With r2SCAN, we obtain for Ca2ZnSn3 intermetallic (space group No. 194) a shear modulus μ of 28 GPa and a modulus of elasticity of 68 GPa.
Calculations on LiFeGeO4 (space group No. 146) with r2SCAN+U yield a shear modulus μ of 30 GPa and a modulus of elasticity of 80 GPa.
Calculations on SrCaMgAs2 (space group Cmc21) with r2SCAN+rVV10 yield a shear modulus μ of 31 GPa and a modulus of elasticity of 76 GPa.
Calculations on α-cristobalite GeO2 (space group P41212) with r2SCAN yield a shear modulus μ of 26 GPa and a modulus of elasticity of 54 GPa. Experimentally, GeO2 (amorphous, glass) has a Young's modulus of 43.3 GPa. Experimentally, GeO2 (rutile, P42/mnm) has a shear modulus of 150.9 GPa (293 K, Hill average of single-crystal elastic constants, ultrasonic pulse).
With r2SCAN, we obtain for KGeON (space group Pca21) a shear modulus μ of 38 GPa and a modulus of elasticity of 100 GPa.
With r2SCAN, we obtain for KSi2N3 (space group No. 36) a shear modulus μ of 134 GPa and a modulus of elasticity of 328 GPa.
With r2SCAN+U, we obtain for the iron tantalum oxide FeTaO4 (space group No. 109) a shear modulus μ of 104 GPa and a modulus of elasticity of 271 GPa.
Calculations on NaHgPO4 (space group No. 63) with r2SCAN yield a shear modulus μ of 36 GPa and a modulus of elasticity of 93 GPa.
Calculations on V5Cr4Ru intermetallic (space group No. 166) with r2SCAN yield a shear modulus μ of 78 GPa and a modulus of elasticity of 199 GPa.
With r2SCAN, we obtain for the strontium bismuth oxide SrBi2O6 (space group No. 162) a shear modulus μ of 38 GPa and a modulus of elasticity of 98 GPa.
Calculations on the magnesium cadmium telluride MgCdTe2 (space group No. 115) with r2SCAN yield a shear modulus μ of 14 GPa and a modulus of elasticity of 37 GPa.
With r2SCAN+U, we obtain for the aluminum vanadium oxide AlVO3 (space group No. 148) a shear modulus μ of 115 GPa and a modulus of elasticity of 297 GPa.